First-principles data

compound	case	functional	remark	log10 of the equilibrium fractional coverage by the intact molecule at 250 °C, ignoring reactions
amorphous SiO2 with 4.1 OH per nm²	tetrakis(dimethylamido)hafnium adsorbed on a full inhibitor layer of butyltrihydroxysilane (bound by Si(nBu)(OH)3 + H* → SiC4H11O2* + H2O; 2.8 per nm²), less one molecule per cell,, 1.45 nm² cell, gas at 10 Pa	transition-state theory on rev-vdW-DF2//r2SCAN+rVV10	not checked against measurements; a better pose may have been missed; one patch of a glass that a learned potential made; the slab has a lower form; with estimated vibrations	-10.4